Computed values

## Ta substituting for W adjacent to V_Se in free-standing monolayer 2H-WSe₂
r2SCAN+rVV10 + SOC results
remark: a carrier spreads over the cell; such values missed their lab check
(0/-1) acceptor level above the valence band: 0.36 eV
(0/-1) acceptor level below the conduction band: 1.06 eV
Fermi-level position of the 0/-1 charge-state transition, with the vacuum level as zero: -4.73 eV

## 4H-silicon carbide (space group P6₃mc), Sr at the C position, site 2a, first coordination shell 4 × Si, average site–Si distance 1.89 Å
HSE06 results
remark: the host's gap may be too narrow
(+4/+3) transition level above the valence band: 0.59 eV
(+4/+3) transition level below the conduction band: 2.55 eV

## cubic diamond (carbon), Cr interstitial defect
G0W0@r2SCAN + r2SCAN relaxation energies results
remark: a lower state may be missing; less sure for a partly filled d or f shell; a charge may not be stable; the host's gap may be too narrow; a doubtful quasiparticle; not converged with the cell's size; not checked against measurements
(-1/-2) double acceptor level above the valence band: 5.66 eV

## zincblende aluminum phosphide, F interstitial defect
HSE06 results
remark: a lower state may be missing; this method missed its lab check
(+1/-1) transition level above the valence band: 0.71 eV
(+1/-1) transition level below the conduction band: 1.57 eV

## monoclinic hafnia, Si at the Hf position, net spin moment: 0 μB for charge 0, 1 μB for charge -1, metastable defect configuration for charge 0
DD-r2SCAN results
(0/-1) acceptor level above the valence band: 5.02 eV
(0/-1) acceptor level below the conduction band: 1.56 eV

## cubic aluminum antimonide, Ru interstitial defect
r2SCAN+rVV10 with HSE06 band edges results
remark: a lower state may be missing; spin-orbit coupling matters here, and is left out; less sure for a partly filled d or f shell
(+1/0) donor level above the valence band: 0.41 eV
(+1/0) donor level below the conduction band: 1.35 eV

## extra Ga atom in OSG (SiCOH) in which one quarter of the bridges are CH₂, ground-state site in each structural model, averaged over models
r2SCAN+rVV10 on r2SCAN geometries results
remark: not checked against measurements; the glass is a bond-switching model
(+1/0) donor level above the valence band: 3.59 eV

## N on O's site in amorphous In-Ga-Zn oxide (In:Ga:Zn = 1:1:2), at an O site originally bonded to Ga at 1.92 Å, Zn at 1.94 Å, Zn at 2.03 Å, In at 2.20 Å
HSE06 results
remark: a learned potential made the glass; not checked against measurements, and a related check on crystals missed; one site in one model
(+1/-1) transition level above the valence band: 1.46 eV

## tetragonal magnesium fluoride, B at the Mg position
G0W0@r2SCAN + r2SCAN relaxation energies results
remark: the host's gap may be too narrow; not converged with the cell's size; not checked against measurements
(0/-1) acceptor level above the valence band: 10.06 eV

## Al_Mo defect in a free-standing 2H-MoTe₂ monolayer
r2SCAN+rVV10 results
remark: such values missed their lab check
(+1/0) donor level above the valence band: -0.16 eV
(+1/0) donor level below the conduction band: 1.33 eV
Fermi-level position of the +1/0 charge-state transition, with the vacuum level as zero: -5.23 eV
(0/-1) acceptor level above the valence band: 0.70 eV
(0/-1) acceptor level below the conduction band: 0.47 eV
Fermi-level position of the 0/-1 charge-state transition, with the vacuum level as zero: -4.37 eV

## In4AsP3 (space group P-43m), interstitial Ti, an ordered alloy
HSE06 results
remark: a lower state may be missing; less sure for a partly filled d or f shell; this method missed its lab check
(+3/+2) triple donor level above the valence band: 0.42 eV
(+3/+2) triple donor level below the conduction band: 0.72 eV
(+2/+1) double donor level above the valence band: 1.06 eV
(+2/+1) double donor level below the conduction band: 0.08 eV

## wurtzite aluminum nitride (space group P6₃mc), Pt interstitial defect
G0W0@r2SCAN + r2SCAN relaxation energies results
remark: a lower state may be missing; spin-orbit coupling matters here, and is left out; less sure for a partly filled d or f shell; the host's gap may be too narrow; not converged with the cell's size; not checked against measurements
(+1/0) donor level above the valence band: 2.04 eV

## alpha-GeTe (space group R3m), interstitial Si
r2SCAN+rVV10 with HSE06 band edges results
remark: a lower state may be missing; spin-orbit coupling matters here, and is left out; this method missed its lab check
(-1/-2) double acceptor level above the valence band: 0.37 eV
(-1/-2) double acceptor level below the conduction band: 0.35 eV

## Dy2O3 (space group Ia-3), interstitial P
HSE06 results
remark: a lower state may be missing; the host's gap may be too narrow; this method missed its lab check; 4f levels left out
(+3/+1) transition level above the valence band: 3.33 eV
(+3/+1) transition level below the conduction band: 2.15 eV
(+1/-1) transition level above the valence band: 3.72 eV
(+1/-1) transition level below the conduction band: 1.75 eV
(-1/-3) transition level above the valence band: 4.07 eV
(-1/-3) transition level below the conduction band: 1.40 eV

## substitutional defect Mg_In in an unsupported InSe sheet one monolayer thick
r2SCAN+rVV10 results
remark: such values missed their lab check
(+1/0) donor level above the valence band: 0.29 eV
(+1/0) donor level below the conduction band: 1.78 eV
Fermi-level position of the +1/0 charge-state transition, with the vacuum level as zero: -5.98 eV
(0/-1) acceptor level above the valence band: 0.91 eV
(0/-1) acceptor level below the conduction band: 1.16 eV
Fermi-level position of the 0/-1 charge-state transition, with the vacuum level as zero: -5.36 eV

## hexagonal lanthana, complex of Si at the La position and a vacancy on the O sublattice, most stable geometry for each charge state
DD-r2SCAN results
remark: not checked against measurements
(+3/+2) triple donor level above the valence band: 4.09 eV
pressure coefficient of ε(+3/+2) − E_V: -5 meV/GPa
pressure derivative of the (+3/+2) level depth below the conduction-band minimum: 8 meV/GPa

## rhombohedral BaTiO3 (space group R3m), interstitial Cr
r2SCAN with HSE06 band edges results
remark: a lower state may be missing; less sure for a partly filled d or f shell; an unsure finite-size correction; a charge may not be stable; the host's gap is unsure
(+5/+4) transition level above the valence band: 0.88 eV
(+5/+4) transition level below the conduction band: 3.08 eV

## zincite (zinc oxide), Cu interstitial defect
DD-RSH-CAM + a hydrogenic model with r2SCAN's band mass results
remark: a lower state may be missing; less sure for a partly filled d or f shell; the host's gap may be too wide; this method missed its lab check
(+1/0) donor level above the valence band: 3.91 eV
(+1/0) donor level below the conduction band: 0.03 eV

## diamond cubic silicon (space group Fd-3m), substitutional Re atom, total magnetic moment 2 μB for q = +1 and 1 μB for q = 0
r2SCAN results
remark: one charge would lose its carrier to a band; this method missed its lab check
(+1/0) donor level above the valence band: -0.14 eV
(+1/0) donor level below the conduction band: 0.92 eV
lab value: Si (Fd-3m): defect level below the conduction band = 0.35 eV (single crystal, for Re, donor, DLTS)

## CH-for-Se substitution in a suspended 2H-MoSe₂ monolayer
r2SCAN+rVV10 + SOC results
remark: a carrier spreads over the cell; such values missed their lab check
(0/-1) acceptor level above the valence band: 0.37 eV
(0/-1) acceptor level below the conduction band: 1.09 eV
Fermi-level position of the 0/-1 charge-state transition, with the vacuum level as zero: -5.11 eV

## monoclinic zirconium dioxide, vacancy on the O sublattice, at the O site with 3 Zr neighbors (average distance 2.09 Å), spin moment 0 μB in the +2 charge state and 1 μB in the +1 charge state
DD-r2SCAN results
(+2/+1) double donor level above the valence band: 4.00 eV
(+2/+1) double donor level below the conduction band: 2.01 eV

## ordered Ga₀.₁₂₅Al₀.₈₇₅N (space group Cm), Zn at the Al position, atomically ordered alloy, substitution at the 2a Wyckoff site, 4 neighbouring N atoms, average site–N distance 1.90 Å
DD-RSH-CAM results
remark: a lower state may be missing; this method missed its lab check
(+1/0) donor level above the valence band: 0.51 eV
(+1/0) donor level below the conduction band: 5.48 eV
(0/-1) acceptor level above the valence band: 1.40 eV
(0/-1) acceptor level below the conduction band: 4.58 eV

## an adatom of Sb on free-standing monolayer 1T-SnS2
r2SCAN+rVV10 + SOC results
remark: such values missed their lab check
(+2/+1) double donor level above the valence band: 0.29 eV
(+2/+1) double donor level below the conduction band: 1.67 eV
Fermi-level position of the +2/+1 charge-state transition, with the vacuum level as zero: -6.82 eV

## ordered Hf₀.₅Zr₀.₅O₂ (space group P2₁), Si at the O position, ordered alloy structure, 2a position with a local environment of 2 Zr, 1 Hf and 1 O, site–neighbour distances averaging 2.21 Å
HSE06 results
remark: the host's gap may be too narrow
(0/-2) transition level above the valence band: 4.63 eV
(0/-2) transition level below the conduction band: 1.11 eV

## an extra Al atom in amorphous SiOₓ with x = 1.75, mean over cells' lowest sites
r2SCAN results
remark: not checked against measurements; the glass is a bond-switching model
(+3/+1) transition level above the valence band: 0.19 eV
(+1/0) donor level above the valence band: 2.89 eV

## 2H-MoS2 (space group P63/mmc), Pd on Mo's site
r2SCAN+rVV10 with HSE06 band edges results
remark: less sure for a partly filled d or f shell; a charge may not be stable; a lower state may be missing
(-1/-2) double acceptor level above the valence band: 1.33 eV
(-1/-2) double acceptor level below the conduction band: 0.15 eV

## V_Ge in free-standing single-layer GeS, puckered structure
dielectric-dependent range-separated hybrid r2SCAN results
remark: such values missed their lab check
(+1/0) donor level above the valence band: 0.47 eV
(+1/0) donor level below the conduction band: 2.99 eV
Fermi-level position of the +1/0 charge-state transition, with the vacuum level as zero: -5.67 eV
(0/-2) transition level above the valence band: 2.10 eV
(0/-2) transition level below the conduction band: 1.36 eV
Fermi-level position of the 0/-2 charge-state transition, with the vacuum level as zero: -4.05 eV

## an adatom of Al on free-standing monolayer GaS
dielectric-dependent range-separated hybrid r2SCAN results
remark: such values missed their lab check
(+1/0) donor level above the valence band: 3.01 eV
(+1/0) donor level below the conduction band: 1.28 eV
Fermi-level position of the +1/0 charge-state transition, with the vacuum level as zero: -4.33 eV
(0/-1) acceptor level above the valence band: 3.04 eV
(0/-1) acceptor level below the conduction band: 1.25 eV
Fermi-level position of the 0/-1 charge-state transition, with the vacuum level as zero: -4.29 eV

## alpha-tellurium dioxide, F interstitial defect
r2SCAN with HSE06 band edges results
remark: a lower state may be missing; the host's gap may be too narrow; the carriers probably lie mostly on the host's atoms
(+1/-1) transition level above the valence band: 1.46 eV
(+1/-1) transition level below the conduction band: 2.70 eV

## β-Ga2O3 (space group C2/m), vacancy of Ga, on the Ga site with 4 O neighbours at a mean 1.84 Å, net spin 2 μB at charge +1 and 1 μB at charge 0
HISS results
remark: the same atoms are lower as another defect; one charge is never the lowest (negative U); this method missed its lab check
(+1/0) donor level above the valence band: 2.38 eV
(+1/0) donor level below the conduction band: 3.01 eV

## zincblende indium phosphide (space group F-43m), Re at the In position
G0W0@r2SCAN + r2SCAN+rVV10 relaxation energies results
remark: spin-orbit coupling matters here, and is left out; less sure for a partly filled d or f shell; not converged with the cell's size; not checked against measurements
(+1/0) donor level above the valence band: 0.63 eV

## a-In-Ga-Zn-O (In:Ga:Zn = 1:4:1) containing an O_i defect, avg. over sites
r2SCAN results
remark: a learned potential made the glass; not checked against measurements, and a related check on crystals missed
(0/-2) transition level above the valence band: 0.72 eV